## pyrite-type magnesium ditelluride in Pa-3, +3% biaxial strain in the (111) plane
r2SCAN meta-GGA results
energy relative to the unstrained cell: 13.22 meV/atom
mean in-plane stress, positive in tension: 2.293 GPa

## CoMnGe in P63/mmc, +2% biaxial strain in the (0001) plane
r2SCAN meta-GGA results
remark: doubtful
energy relative to the unstrained cell: 11.23 meV/atom
mean in-plane stress, positive in tension: 7.009 GPa

## Ni3Pt2Fe4Mn in Pm, +0.5% uniaxial strain along [010]
MACE-MPA-0 (machine-learned potential) results
energy relative to the unstrained cell: 0.207 meV/atom
uniaxial stress, positive in tension: 1.032 GPa

## rhombohedral AlBiO3, +2% biaxial strain in the (0001) plane, other dimensions held
MACE-MPA-0 (machine-learned potential) results
energy relative to the unstrained cell: 10.28 meV/atom
mean in-plane stress, positive in tension: 6.735 GPa

## A15 AuTi3, -2% biaxial strain in the (001) plane
PET-MAD-S 1.6 (machine-learned potential) results
energy relative to the unstrained cell: 11.57 meV/atom
mean in-plane stress, positive in tension: -5.676 GPa

## NiPdGe2 in Pmn21, +5.4% shear strain between [100] and [001]
PET-OMat-S (machine-learned potential) results
energy relative to the unstrained cell: 7.782 meV/atom
shear stress: 2.987 GPa

## NiAs-type scandium monotelluride in P63/mmc, +3% biaxial strain in the (0001) plane
PET-OMat-S (machine-learned potential) results
energy relative to the unstrained cell: 9.575 meV/atom
mean in-plane stress, positive in tension: 2.027 GPa

## VTi2CN2 in P-3m1, +1.6% uniaxial strain along [0001]
GFN1-xTB (tight binding) results
energy relative to the unstrained cell: 2.263 meV/atom
uniaxial stress, positive in tension: 4.705 GPa